{"compound": "BaSrZrTiO6", "space_group": "Pmm2", "method": "vdW-DF-C09", "electron band mass [m0]": 0.58}
{"compound": "ZnPO3", "space_group": "R3", "method": "PBE+D3", "electron band mass [m0]": 1.35}
{"compound": "monoclinic Zn3Tl3Al2GaO12", "space_group": "#8", "method": "RPBE+U", "electron band mass [m0]": 0.20}
{"compound": "rhombohedral CdZrN2", "space_group": "#166", "method": "PBE", "electron band mass [m0]": 0.84}